* Mo3Se5S, sheet: DFT (PBE) (remark: doubtful: the cell and its end members may not have kept one structure) mixing enthalpy ΔH_mix with respect to MoSe2 and MoS2 in the same 2D structure 0.068 meV per atom